DFT results

formula  space group  system  functional  remark  result
Co4ZnGa3  R-3m  (11-20) surface, 8.0 Å film  MACE-MPA-0 (machine-learned potential)  -  E_surf 1.61 J/m^2
HfPd9Bi2  P4/mmm  neutral Bi self-interstitial (Bi(i)), 24-atom host supercell  optB88-vdW  -  density of states within about 0.4 eV of the Fermi energy 0.357 states/eV per atom
NiV2S4  C2/m  (010) surface, 7.9 Å film  PBEsol  -  E_surf 0.85 J/m^2
K4Ag2SbBi  Amm2  neutral Bi vacancy (VBi), 32-atom supercell, referenced to the pure elements  r2SCAN  doubtful  formation energy 2.87 eV
Pd4Ag3(001) surface  I4/mmm  slab thickness = 14.0 Å  r2SCAN  -  density of states within about 0.2 eV of the Fermi energy 0.773 states/eV per atom
Ti2VSi3  Amm2  (010) surface, 3.7 Å film  r2SCAN  -  density of states within about 0.2 eV of the Fermi energy 0.891 states/eV per atom
PtNi2Ga(100) surface  I-4m2  slab thickness = 7.5 Å  LDA  -  work function Φ 5.24 eV
Ca4Bi2Sb  I-42d  neutral Bi vacancy, 28-atom cell  HISS+SOC  -  density of states within about 0.4 eV of the Fermi energy 0.228 states/eV per atom